DFT results

| Compound | Symmetry | Theory | Result |
|---|---|---|---|
| K₂EuIO₆ | No. 225 | r2SCAN meta-GGA | site moments (Eu) 5.93 μB |
| Ce₄CmO₉ | No. 44 | r2SCAN+U | site moments (Cm) 6.27 μB |
| Pd-Pt-Zn compound Pd₈Pt₂Zn | No. 12 | r2SCAN meta-GGA | site moments (Pt) 0.14 μB |
| Ba-Co-Ir compound Ba₂CoIr | No. 160 | r2SCAN+rVV10 | site moments (Co) 1.73 μB; site moments (Ir) 0.41 μB |